At the rev-vdW-DF2 level, SiH3Cl* → SiH3* + Cl* on the Ni-terminated (100) surface of δ-Ni2Si (b < a < c setting) with 5.7 CO/nm² preadsorbed (1.05 nm² cell) (remark: this method missed its lab check on clean surfaces' barriers; the barrier may be too high, as the path starts above the reactants' lowest state; the layer rearranges into a higher form than its reference, and a lower one may exist; no saddle was found on the path) shows a barrier along the proposed path, relative to the gas-phase reactant of -0.50 eV and a change in peak energy of the proposed reaction pathway from the clean surface, both referenced to the gas phase of 0.74 eV.
According to rev-vdW-DF2, the reaction RhCl(PF3)2* → Rh(PF3)2* + Cl* on Rh(111) precovered with 23.5 B per nm² (1.57 nm² cell) (remark: this method missed its lab check on clean surfaces' barriers; the layer has a lower arrangement that the search missed; the surface itself rearranges; the search may have missed a lower arrangement of the layer; no saddle, and the path may rise further) has a barrier along the proposed path, relative to the gas-phase reactant of -4.00 eV.
At the r2SCAN+rVV10//rev-vdW-DF2 level, the reaction Ta(CH3)3Cl2* → Ta(CH3)3Cl* + Cl* on Si-terminated TaSi2(10-12) precovered with 7.9 Cl per nm² (1.53 nm² cell) (remark: the same calculation in rev-vdW-DF2 missed its lab check on clean surfaces' barriers; the layer has a lower arrangement that the search missed; the surface itself rearranges; counts from the reactant's rearranged layer; the top may be too high, as its layer is in a higher form than the reactant's; may include a further rebuilding of the surface; no saddle was found on the path) shows a barrier along the proposed path, relative to the gas-phase reactant of 0.83 eV.
According to r2SCAN+rVV10//rev-vdW-DF2, the reaction O3* → O2* + O* on Ru(10-15) precovered with 2.4 Me-amd per nm² (1.69 nm² cell, Me-amd: N,N'-dimethylacetamidinate) (remark: the same calculation in rev-vdW-DF2 missed its lab check on clean surfaces' barriers; no saddle, as the path falls straight to the products; a reactant or product has no intact minimum) has a barrier along the proposed path, relative to the gas-phase reactant of -4.16 eV.
According to r2SCAN+rVV10//rev-vdW-DF2, the reaction RuF5* → RuF4* + F* on Ru/Si-terminated CsCl-type RuSi(110) precovered with 14.4 Si per nm² (0.97 nm² cell) (remark: the same calculation in rev-vdW-DF2 missed its lab check on clean surfaces' barriers; no saddle was found on the path; further bonds break past the saddle) has a barrier along the proposed path, relative to the gas-phase reactant of -5.37 eV.
At the r2SCAN+rVV10//rev-vdW-DF2 level, the reaction Mo((CH3)3CN)2(N(CH3)2)2* → Mo((CH3)3CN)(N(CH3)2)2* + (CH3)3CN* on Mo(321) precovered with 5.4 CH3 per nm² (1.67 nm² cell) (remark: the same calculation in rev-vdW-DF2 missed its lab check on clean surfaces' barriers; the barrier may be far too high, as the path may not begin at the reactant's lowest pose; the layer rearranges into a higher form than its reference, and a lower one may exist; the search may have missed a lower arrangement of the layer; no saddle was found on the path) shows a barrier along the proposed path, relative to the gas-phase reactant of -1.71 eV.